r2SCAN+rVV10 gives C6HBr2N3O6 [C2] a hole effective mass (harmonic mean over directions) of 3.397 mₑ.

GGA-PBEsol gives Ba2BiTaO6 [C2/m] (+3% biaxial strain in the (010) plane, other dimensions held) (remark: doubtful) a hole effective mass (harmonic mean over directions) of 0.450 mₑ.

TASK gives CO2 [#136] (under 2 GPa) (remark: doubtful) a hole effective mass (harmonic mean over directions) of 2.554 mₑ.

SCAN gives AgAlGeO4 [I-4] (+1.2% biaxial strain in the (001) plane) (remark: doubtful) a hole effective mass (harmonic mean over directions) of 3.861 mₑ.

GFN1-xTB (tight binding) predicts that Si2C3 [#12] (-1% [100] uniaxial strain) has a hole effective mass (harmonic mean over directions) of 0.789 mₑ, a strain energy of 1.021 meV per atom and a uniaxial stress (tension positive) of -3.234 GPa.

r2SCAN meta-GGA predicts that B2PAs [#122] (+1.6% uniaxial deformation along [001], cell otherwise fixed) has a hole effective mass (harmonic mean over directions) of 0.250 mₑ, a strain energy of 3.147 meV per atom and a uniaxial stress (tension positive) of 5.113 GPa.

SCAN predicts that TlTaF8 [#38] (remark: doubtful) has a hole effective mass (harmonic mean over directions) of 0.896 mₑ.

rVV10 gives MnGeI4 [#12] (remark: doubtful) a hole effective mass (harmonic mean over directions) of 0.699 mₑ.